Computed values

Crystal  Case  Theory  Remark  Result
methylated amorphous SiO2 (a model of SiOCH), with 2.8 Si-CH3 and 1.4 OH per nm²  reaction OH* + ethanedithiol → C2H5S2* + H2O (ethanedithiol = 1,2-ethanedithiol), 1.45 nm² cell, gas at 10 Pa  transition-state theory on optB88-vdW//r2SCAN+rVV10  r2SCAN+rVV10 missed its lab check on sticking probabilities; a lower path may exist; one patch of a glass that a learned potential made; the slab may have a lower form; with estimated vibrations  Arrhenius activation energy referenced to the adsorbed state at 250 °C 1.78 eV; log10 of the forward rate constant from the adsorbed state (s⁻¹) at 250 °C -5.3; log10 of the backward rate constant (s⁻¹) at 250 °C 3.5; log10 of the reactive uptake coefficient at 250 °C -13.3
amorphous Si$_{3}$N$_{4}$ film surface with NH$_{2}$ and NH site densities of 4.3 and 4.3 nm⁻², respectively  reaction N-H* + HfCp(NMe2)3 → N-Hf(C5H5)(NMe2)2* + HNMe2 (HfCp(NMe2)3 = (cyclopentadienyl)tris(dimethylamido)hafnium) at a full inhibitor layer of 1,2,4-triazole (bound by triazole + NH2* → C2H2N3* + NH3; 3.4 per nm²), at a gas pressure of 10 Pa, in a 1.16 nm² simulation cell  transition-state theory on ωB97M-V//r2SCAN+rVV10  not checked against measurements; an unconfirmed saddle; its edge-sharing tetrahedra may be unusually reactive; one patch of a glass that a learned potential made; the slab has a lower form; with estimated vibrations  Arrhenius activation energy referenced to the adsorbed state at 250 °C 0.61 eV; log10 of the forward rate constant from the adsorbed state (s⁻¹) at 250 °C 7.2; log10 of the reactive uptake coefficient at 250 °C -4.9